Simulation summary

| formula | space group | system | method | remark | result |
|---|---|---|---|---|---|
| amorphous Al2O3 on amorphous InGaZnO4 | - | Ga atom (bonded to 4 O at 1.81 to 1.92 Å; 3.4 Å into the amorphous InGaZnO4 from the interface) in a stack | HSE06 ΔSCF | atoms' shifts narrowly missed their lab check; one small model of the interface | Ga 2p chemical shift from the average binding energy in the bulk-like region of the amorphous InGaZnO₄ -0.17 eV |
| a-GaZnO (Ga:Zn = 1:2) | - | O atom (bonded to 1 Ga and 2 Zn; 2.79 Å from the defect) at an O vacancy holding one H (charge -1; as H on metal; the missing O was bonded to 2 Ga and 1 Zn; nearest metals Ga at 1.6 Å, Ga at 1.7 Å, Zn at 2.1 Å, Zn at 2.6 Å and Zn at 3.5 Å) | r²SCAN | not checked against measurements; a learned potential made the glass; metals trap two of the electrons, and in HSE06 such forms are almost never as stable as charge +1; without the cell's charged background, about 0.2 eV higher per unit of positive charge; with the core hole its sign may differ | initial-state O 1s core-level binding energy shift relative to the O average in the defect-free film -0.63 eV; initial-state oxygen 1s core-electron binding energy minus that of the same atom without the defect -0.13 eV |
| gas-phase reaction SiH3(NEt2) → SiH3 + NEt2 | - | - | a collision-limit estimate on CCSD(T)//PBE0-D3(BJ) | not checked against measurements | log₁₀ of the upper-bound high-pressure-limit rate coefficient in s⁻¹ at 200 °C -22.2; log₁₀ of the upper-bound high-pressure-limit rate coefficient in s⁻¹ at 300 °C -15.0; log₁₀ of the upper-bound high-pressure-limit rate coefficient in s⁻¹ at 400 °C -10.1 |
| Ruddlesden-Popper phase Sr₄Ti₃O₁₀ | - | (001) film at +0.5% biaxial strain, space group Cmc21, the ideal Ruddlesden-Popper cell's axes a ≤ b | GGA-PBEsol | the same calculation in r2SCAN+rVV10 missed its lab check; functionals disagree on whether it's polar; the cell is polar, so this may be a frozen ferroelectric's response; its symmetry isn't settled; r2SCAN+rVV10 missed a lab check of how strain shifts anatase's soft mode | soft-mode wavenumber along a 39 1/cm; soft-mode frequency along the b axis 39 1/cm; frequency of the soft mode polarized along c 173 1/cm; a-axis soft-mode contribution normalized to the a-axis ionic dielectric constant 0.62; b-axis soft-mode contribution normalized to the b-axis ionic dielectric constant 0.62; relative contribution of the soft mode to the lattice dielectric constant along c 0.32 |
| gaseous PBr | - | name: phosphorus monobromide | ωB97X-D3(BJ) | - | ZPE 0.028 eV; harmonic vibrational wavenumber 456 1/cm |
| amorphous indium gallium zinc oxide with an atomic ratio of In:Ga:Zn = 2:1:2 | - | Zn atom (bonded to 4 O; 3.77 Å from the defect) at interstitial H (charge -1; as H on metal; nearest metals Zn at 1.7 Å, In at 1.8 Å, In at 2.4 Å, In at 3.1 Å and Zn at 3.6 Å) | HSE06 on r2SCAN geometries | such values missed their lab check; a learned potential made the glass; usually not the lowest form at this charge | QCC C_Q for Zn-67 -25.6 MHz |
| hexagonal La2O3 | P-3m1 | C migration by the vacancy mechanism, path: the lowest for long-range travel within one plane, on O's site, paired with a vacancy of O, charge 0 | HSE | a rival form or path lies close; not checked against measurements | lowest eigenvalue of the saddle-point elastic dipole tensor relative to the orientation-averaged ground state (positive for lattice expansion) -8.8 eV; middle eigenvalue of ΔP = P_saddle − ⟨P_ground state⟩, with ⟨ ⟩ the average over orientations (positive for lattice expansion) 0.1 eV; maximum eigenvalue of the elastic dipole difference P_saddle − ⟨P_gs⟩, with ⟨ ⟩ the average over orientations (positive = expansive) 2.4 eV |
| amorphous SiO₂ with 4.1 OH groups/nm² | - | surface O atom (bonded to H and Si, and to Nb of the adsorbate; donating an H bond to O; 0.1 Å below the adsorbate-free surface's top heavy atom) beside intact adsorbed NbCl5, adsorbate coverage of 0.69 per nm² | PBEsol ΔSCF on r2SCAN+rVV10 geometries | its lab check passed, but had no case like this; one small patch, and a learned potential made the glass; the surface is metastable, as it has a lower form | O 1s binding energy (referenced to the vacuum level of the adsorbate-free surface, calibrated to one measured line) 538.50 eV; XPS chemical shift of O 1s from the substrate component 0.34 eV |
| initially bare Al(111), after adsorbing 1.2 O per nm² | - | 0.83 nm² cell | r2SCAN+rVV10 | - | back bonds broken per computational cell 0.0 |
| the reaction CH2CHC(O)CHCHC* → CH2CHC(O)CHCC* + H* on Rh(211) | - | - | harmonic transition-state theory on rev-vdW-DF2 | this method missed its lab check on barriers | lg(k_fwd/s⁻¹) at 200 °C 6.3; lg(k_fwd/s⁻¹) at 300 °C 7.6; lg(k_fwd/s⁻¹) at 400 °C 8.5; log10 k_b (s⁻¹ per site, unit coverages) at 300 °C 6.6 |
| H-covered Ge(001)-2×1, with its top layer of Si | - | band of the bend of H bonded to two Si (mixed with the bend of SiH bonded to two Ge; the higher in wavenumber of 2 such; one mode per cell) at the reacting site after the step H* + H* → H2(g) (with both atoms from the first of two neighbouring top atoms that aren't dimerised (SiH-H and SiH-H); each site atom also has an outer H), 2.6 nm² surface cell | rev-vdW-DF2 | the product may have lower forms | ω_harm 738 1/cm |
| hydrogenated amorphous silicon carbonitride (a-SiCN:H, 39 at.% H, Si₃₆N₂₂C₂₈H₅₄ cell) | - | reaction Si-N + H2O → Si-OH + H-N of one molecule with one Si-N bond, one representative 1.77 Å bond, attacked Si coordinated by 1 N and 3 C, leaving N by 3 Si at 113° and 119° to that bond | r2SCAN+rVV10 | this method missed its lab check on reaction energies; the glass is a bond-switching model | ΔE_r with respect to the isolated gas molecule and the empty glass host (exothermic if < 0) 0.33 eV |
| clean Ru(0001) | - | C atom (in CH3Al; bonded to 3 H and Al) of reacted AlHMe2 (split into CH4Al (on Ru) and CH3 (on Ru)), adsorbate coverage of 0.99 per nm² | r2SCAN ΔSCF on r2SCAN+rVV10 geometries | not checked against measurements; other products may be lower | core-level C 1s binding-energy shift (relative to C bonded to 3 H and Al in gaseous AlHMe2, after adding the adsorbate-free surface's work function) -1.27 eV; initial-state part of the C 1s shift (relative to C bonded to 3 H and Al in gaseous AlHMe2, after adding the adsorbate-free surface's work function) 0.74 eV; final-state (screening) part of the C 1s shift (relative to C bonded to 3 H and Al in gaseous AlHMe2, after adding the adsorbate-free surface's work function) -2.01 eV |
| amorphous In-Ga-Zn oxide (In:Ga:Zn = 10:1:1) | - | random atom, defect-free | r2SCAN ΔSCF | not checked against measurements; a learned potential made the glass | avg. ΔBE(O 1s) (32 sites, vs. mean O BE of the defect-free film) -0.02 eV; O 1s core-level binding energy shift relative to the O average in the defect-free film (minimum over 32 sites) -0.65 eV; highest O 1s core-level shift among 32 sites, relative to the mean O 1s binding energy of the defect-free film 0.63 eV; dispersion (1 s.d.) of oxygen 1s core-level shifts among 32 sites 0.32 eV; O 1s core-level shift (CLS) from the mean O 1s binding energy of the defect-free film, averaged over the 3 sites with 2 In and 1 Ga nearest neighbours 0.25 eV; avg. ΔBE(O 1s) (9 sites bonded to 3 In, vs. mean O BE of the defect-free film) -0.28 eV |
| InP (F-43m) with Mg on 3.7% of the In sites (7.3×10²⁰ cm⁻³) | - | periodic array of neutral dopants, at the undoped r2SCAN+rVV10 lattice, no spin-orbit coupling | TASK on r2SCAN geometries | not checked against measurements | VBM energy of the doped crystal relative to the pristine VBM, after alignment at the host cores 0.039 eV; spectral weight retained by the valence band edge 99 %; VBM weight on Mg 0.3 %; host-core-aligned shift of the conduction band minimum (CBM) with doping 0.082 eV; spectral weight retained by the conduction band edge 95 %; Mg share of the CB edge 0.1 % |
| t-phase ZrO₂ (space group P42/nmc) with 6.25 cation% Si | - | Zr₃₀Si₂O₆₄ SQS supercell, one configuration, matched to the polar phase's (111) plane at +3% biaxial strain, own lowest-energy orientation | r²SCAN | the same calculation in r2SCAN+rVV10 missed its lab check; the tetragonal cell is distorted, and is tetragonal only on average | energy relative to the monoclinic film -35.4 meV per formula unit |
| bare Cu(111) vs. a-HfO₂ (6.7 OH/nm²) | - | initial uptake of (cyclopentadienyl)trimethoxohafnium with no inhibitor, partial pressure of the precursor: 10 Pa | transition-state theory on optB88-vdW//r2SCAN+rVV10 (no better than guessing on published processes) | r2SCAN+rVV10 missed its lab check on sticking probabilities; first steps on ideal surfaces, not a film's selectivity; one patch of a glass that a learned potential made; the limits are for a further step that takes 1 s or no time; this approach missed its lab check on selectivity; uptake on HfO2 may be too high | lower limit of log10 r_uptake(Cu(111)) − log10 r_uptake(HfO₂) at 150 °C -6.0; lower limit of log10 r_uptake(Cu(111)) − log10 r_uptake(HfO₂) at 250 °C -8.6; lower limit of log10 r_uptake(Cu(111)) − log10 r_uptake(HfO₂) at 350 °C -10.5; upper bound for the uptake rate on Cu(111) relative to that on HfO₂, as log10, at 150 °C -4.4; upper bound for the uptake rate on Cu(111) relative to that on HfO₂, as log10, at 250 °C -5.1; upper bound for the uptake rate on Cu(111) relative to that on HfO₂, as log10, at 350 °C -5.5 |
| gaseous TiCl3(NHMe) | - | - | PBE0-D3(BJ) | - | permanent dipole moment 3.56 D; highest occupied molecular orbital eigenvalue, ε_HOMO -8.00 eV; calculated HOMO–LUMO gap 5.03 eV; zero-point vibrational energy 151.9 kJ/mol; S⦵(298 K) 410 J/(mol K); harmonic wavenumber of the strongest infrared band 504 1/cm |
| gaseous GaHI2⁻ | - | doublet, anion of: hydridodiiodogallium | ωB97X-D3(BJ) | - | Hirshfeld partial charge on gallium -0.02 e; Hirshfeld partial charge on hydrogen -0.18 e; Hirshfeld atomic charge of each I -0.40 e; Hirshfeld spin density on Ga 0.67; Hirshfeld spin density on H 0.10; Hirshfeld spin population ρ_spin of each I 0.12 |
| Zn at the Σ5 (210)[001] symmetric tilt grain boundary in fcc Cu | - | substituting for Cu 1.7 Å from the boundary plane, one solute atom per 0.86 nm² | r²SCAN | this method missed its lab check | segregation energy ΔE_seg from a bulk Cu substitutional site (negative if bound) -0.08 eV |
| amorphous indium gallium zinc oxide with an atomic ratio of In:Ga:Zn = 1:3:2 | - | O atom (bonded to 2 Ga and 1 Zn; 3.78 Å from the defect) at interstitial H (charge -1; as a hydroxyl; nearest metals Zn at 2.4 Å, In at 2.7 Å, In at 2.8 Å, Ga at 2.8 Å and Ga at 3.0 Å) | LAK on r2SCAN geometries | such values missed their lab check; a learned potential made the glass; it may ionize in a larger cell; metals trap two of the electrons, and in HSE06 such forms are almost never as stable as charge +1 | NQCC C_Q for ¹⁷O 4.60 MHz |
| aqueous conversion of [Ni(NH3)2(OH)(H2O)3]⁺ (octahedral, triplet) to [Ni(NH3)2(OH)(H2O)2]⁺ (square pyramidal, triplet) | - | balanced with H2O(l) | r2SCAN-D4/SMD//B3LYP-D4 with no outer waters | not checked against measurements | standard ΔG at 25 °C 11.1 kJ/mol |
| the reaction CH3N(CH)CCHN(CH2)CH2* → CH3N(C)CCHN(CH2)CH2* + H* on Ni-terminated δ-Ni2Si(100) (axes b < a < c) | - | - | rev-vdW-DF2 | not checked against measurements | ΔE of reaction with adsorbates at infinite separation 0.49 eV |
| bare Ir(111) | - | reaction aniline → C6H6N* + H* (by C-H scission), 1.02 nm² cell | rev-vdW-DF2//r2SCAN+rVV10 | not checked against measurements | reaction energy to the adsorbed products relative to the separated reactants (annealed surface) -1.66 eV |
| diniobium nitride (Nb₂N) | #162 | Ru_N, energetically preferred inequivalent site, rich-limit μ set by the bulk elements or by vacancies forming spontaneously, secondary compounds excluded | PBEsol on r2SCAN geometries | not checked against measurements | solution energy of Ru under Nb-rich conditions, relative to bulk Ru 4.06 eV; solution energy of Ru under N-rich conditions, relative to bulk Ru 7.28 eV |
| bilayer-stepped 4H-SiC(000-1), otherwise H-saturated | - | reaction SiHCl3(g) → SiHCl2* + Cl* (dissociative adsorption) at two neighbouring atoms of a step's edge (bare Si and bare Si), 2.62 nm² supercell | transition-state theory on RPBE//r2SCAN+rVV10 | r2SCAN+rVV10 missed its lab check on barriers; a lower path may exist; a spin crossing wasn't calculated; a structure isn't fully relaxed; its electronic state is in doubt | decadic logarithm of the rate per available site in 1/s, from the gas phase over the barrier, at 1 Torr and 1100 °C -0.1; decadic logarithm of the rate per available site in 1/s, from the gas phase over the barrier, at 1 Torr and 1350 °C 0.4; decadic logarithm of the rate per available site in 1/s, from the gas phase over the barrier, at 1 Torr and 1600 °C 0.7 |
| amorphous InGaZnO4 of low density (5.24 g/cm³) | - | O atom (bonded to 3 In and 1 Zn; 3.21 Å from the defect) at an O vacancy (charge 0; the missing O was bonded to 2 In and 1 Zn; nearest metals In at 1.6 Å, In at 1.7 Å, Zn at 2.2 Å, Ga at 3.2 Å and Zn at 3.3 Å) | HSE06 on r2SCAN geometries | such values missed their lab check; a learned potential made the glass | NQCC C_Q for ¹⁷O 2.36 MHz |
| single Pd atom on free-standing monolayer 1H-WSe₂ with a V_WSe6 vacancy complex (one W and its six Se neighbours missing) | - | relaxed adsorption geometry | r2SCAN+rVV10 | - | Bader charge on the Pd atom -0.30 e; r_min(Pd–W) 2.72 Å |
| gaseous Co(OAc) | - | name: (acetato)cobalt | ωB97M-V without VV10//ωB97X-D3(BJ) | not checked against measurements | static isotropic electronic polarizability α_iso 9.11 Å3 |
| conversion of adsorbed MoF₆ and adsorbed SiCl₃ into adsorbed MoF₅ and adsorbed SiCl₃F on Si-terminated Mo₃Si(110) | - | - | RPBE//rev-vdW-DF2 | this method puts whole depositions too far uphill | ΔE of reaction with adsorbates at infinite separation -0.13 eV |
| gaseous Ga(vinyl) | - | name: vinylgallium | ωB97M-V//ωB97X-D3(BJ) | - | r_rms (ionized orbital, vertical ionization) 1.9 Å |
| gas-phase dissociative electron attachment e⁻ + EtCOOH → CH3CH2CO⁻ + OH | - | parent molecule: propionic acid | r2SCAN-D4//ωB97X-D3(BJ) | not checked against measurements | 0 K thermochemical threshold energy 4.28 eV |